Calculated properties

When H3 Sm1 [I4/mmm, tetragonal] is calculated with r²SCAN (remark: 4f moments left out), the magnetic moment is 0.00 μB per atom.

When Ba2 F3 Sb1 Te2 [P3m1, trigonal] is calculated with r²SCAN+rVV10, the formation energy is -2.64 eV per atom.

We ran GGA-PBEsol on CsCl-type RhSi and found that its magnetic moment is 0.00 μB per atom.

When Ca1 Cd1 P2 Zn1 [P2_1/m, monoclinic] is calculated with r²SCAN, the electron effective mass is 0.30 electron masses.

We ran optB86b-vdW on In2IBr [Pmma] and found that its density is 5.29 g/cm³ and its energy above competing phases is 13 meV/atom.

We ran r²SCAN on Sn1 Sr2 Te3 [Immm, orthorhombic] and found that its magnetic moment is 0.00 μB per atom.

We ran r²SCAN+rVV10 on AcPbBi2 [P4/mmm] and found that its volume is 32.4 Å³ per atom.

We ran r²SCAN+rVV10 on Au1 H2 Pb4 Rb3 [P-4m2, tetragonal] and found that its magnetic moment is 0.00 μB per atom.